First-principles data

formula, symmetry, system, theory, remark, result
β-trisilicon tetranitride, -, "(V_N–C_Si) defect complex, in its lowest form at each charge", DD-r2SCAN, not checked against measurements, "lowest principal value of the elastic dipole tensor for q = +1, EF = E_VBM (positive = expansive) -25.8 eV; P2 (principal elastic dipole components ordered P1 ≤ P2 ≤ P3, positive = expansive), q = +1, EF = E_VBM -23.5 eV; highest principal component of the elastic dipole tensor, P_max (charge state +1, Fermi level at the valence band maximum, positive for expansion of the host) -2.7 eV"
clean Mo(110), -, "MoO2Cl2 adsorbed on a full inhibitor layer of hexafluoroacetylacetone (enol) (bound by Hhfac → C5HO2F6* + ½ H2; 2.6 per nm²), 1.54 nm² cell", rev-vdW-DF2//r2SCAN+rVV10, not checked against measurements; it binds more strongly between the inhibitors, "energy of molecular adsorption, with negative values meaning bound -0.29 eV"
Al₈Mo₃, C2/m, "Al_Mo-V_Mo pair, cell with β = 101°", PBEsol + transition-state theory with r2SCAN vibrations, "the same calculation in r2SCAN missed its lab check on diffusion in compounds; a lower path may exist; the path runs obliquely to this direction; an unusually large prefactor, for which the harmonic approximation is untested", "log₁₀ of the defect's own diffusivity parallel to c (cm²/s, not multiplied by defect concentration) at 300 °C -46.8"
Au2ScAl, Fm-3m, -, LAK, not checked against measurements; the lattice has imaginary phonons at 295 K in one or more functionals, "ballistic conductance per unit area across the (001) plane 0.678 ×10¹⁵ S/m²; ballistic conductance per unit area across the (110) plane 0.701 ×10¹⁵ S/m²; ballistic conductance per unit area across the (111) plane 0.748 ×10¹⁵ S/m²; ballistic conductance per area, mean over all planes 0.710 ×10¹⁵ S/m²"
Ge(110) with H termination away from the reaction site, -, "reaction Cl* + H* → HCl(g) (recombinative desorption) at two bonded surface atoms (Ge-Cl and Sn-H), 1.36 nm² cell", HSE06-D3(BJ)//r2SCAN+rVV10, not checked against measurements, "energy of reaction to the separated products 1.69 eV; reaction energy to the adsorbed products, before desorption 1.40 eV; ΔE_des of the gaseous product 0.30 eV"
"clean, step-free C40 VSi₂(101̄1) surface terminated by Si", -, "cut with its top layer 0.60 Å above the next (Si) layer, primitive surface cell", PBEsol + Boltzmann transport, the same calculation in r2SCAN missed its lab check on pure metals, "diffuse scattering fraction 1 - p (0 for specular scattering) 0.517; excess resistivity × film thickness per surface, thick-film limit, mean over current directions 17.29 μΩ cm nm; thickness-normalised excess resistivity Δρ·d for one surface of a thick film, current in the [12̄10] direction 16.52 μΩ cm nm; thickness-normalised excess resistivity Δρ·d for one surface of a thick film, current in the [101̄2̄] direction 18.05 μΩ cm nm; unrelaxed 1 − p, with p the Fuchs specularity parameter (0 for specular reflection) 0.544; thickness-normalised excess resistivity Δρ·d for one surface of a thick film, 100% diffuse scattering 33.45 μΩ cm nm"
gaseous SeHCl, -, name: chlorohydridoselenium, CCSD(T)//ωB97X-D3(BJ), not checked against measurements, IP_vert 9.56 eV; adiabatic IP 9.50 eV; EA_v 0.32 eV; first VDE of the corresponding monoanion 2.87 eV
tetragonal (P42/nmc) phase of Hf₀.₅Zr₀.₅O₂ with cation-site V on 12.5% of cation sites and anion-site N on 6.25% of anion sites, -, "stress-free, one quasi-random Hf14Zr14V4O60N4 cell", DFT (r2SCAN), "not checked against measurements; the tetragonal cell is distorted, and is tetragonal only on average", shortest edge length of the pseudo-cubic unit cell 5.051 Å; second-longest pseudocubic lattice parameter 5.062 Å; length of the longest pseudocubic cell edge 5.266 Å
cubic B1 N1, F-43m, "Zn substituting for B, μ_i = μ_i(pure element) for every species", rev-vdW-DF2 with HSE06 band edges, not converged with the cell's size; not checked against measurements, "formation energy (EF = Eg/2) 5.91 eV; energetically most favorable charge state, Fermi level halfway between VBM and CBM -1 e"
gas-phase dissociation SnMe2Et⁻ → SnMeEt + CH3⁻, -, -, ωB97M-V//ωB97X-D3(BJ), not checked against measurements, reaction energy for dissociation at 0 K 3.21 eV
N₂H₄ adsorbed at the bare (101) facet of anatase-phase TiO₂, -, "coverage 0.86 per nm², intact", r2SCAN+rVV10, -, net Bader charge of the adsorbate 0.14 e; change in vacuum level on adsorption -0.39 eV
polar orthorhombic (Pca21) Hf₀.₅Zr₀.₅O₂ with La on 6.25% of the cation sites and P on 6.25% of the cation sites, -, "stress-free, one quasi-random Hf14Zr14La2P2O64 cell, single domain, axis 1 the long one and 3 along the polarization as counted from fluorite", DFT (PBEsol), not checked against measurements; the polar phase is strongly distorted; a more distorted form of the stress-free polar phase is lower, elastic stiffness C44 62 GPa; elastic stiffness C55 17 GPa; elastic stiffness C66 57 GPa
ordered Hf₀.₅Zr₀.₅O₂, Pc, "(V_O–V_O) defect complex, polar orthorhombic phase, Hf and Zr in alternate (001) planes, charge +1, spin 1/2, on the O site with 1 Hf and 2 Zr at a mean 2.11 Å and the O site with 2 Hf and 2 Zr at a mean 2.19 Å, about C1 symmetry, nucleus: O with 2 Zr at 2.14 to 2.15 Å and 2 Hf at 2.15 to 2.29 Å, 2.14 Å from the atom with the most spin", r2SCAN on HSE06 geometries, in a test radical the isotropic part was over 25% off the all-electron value, isotropic hyperfine parameter a for ¹⁷O -13.3 MHz; uniaxial hyperfine constant b of the oxygen-17 nucleus (A∥ = a + 2b) -2.09 MHz
wurtzite aluminium nitride, -, "Al-vacancy-assisted migration of Al-site Fe, path: the lowest for long-range travel within one plane, charge -3", hybrid DFT (HSE06), a rival form or path lies close; not checked against measurements, migration volume ΔVm = ∂Em/∂P -3.1 Å³
AlClI₃* → AlI₃* + Cl* on Al/Co-terminated CoAl(110), -, -, harmonic transition-state theory on rev-vdW-DF2, "this method missed its lab check on barriers; a lower path, on which other bonds change too, may exist; the saddle is mainly another motion than the bond's breaking", log₁₀ of the forward rate constant kf (s⁻¹) at 200 °C 5.8; log₁₀ of the forward rate constant kf (s⁻¹) at 300 °C 6.9; log₁₀ of the forward rate constant kf (s⁻¹) at 400 °C 7.7
thermal ALD of Ru on Ru(101̄5) using Ru(acac)2(CO)₂ and H₂, -, "doses: 10 Pa for 2 s then 100 Pa for 10 s, with 5 s purges, acac: acetylacetonate", a mean-field microkinetic model on rev-vdW-DF2 (worse than guessing on published processes), "this model missed its lab check; every site acts as a step edge in the model; the precursor already loosens a ligand as it lands; the model has no sink for the precursor's carbon, so any that stays limits growth; no growth of Ru, with solid C favoured; that may be false, as this functional puts deposition too far uphill; not yet steady", net Ru loading per cycle at T = 100 °C 0.084 atoms/nm²; net Ru loading per cycle at T = 200 °C 0.14 atoms/nm²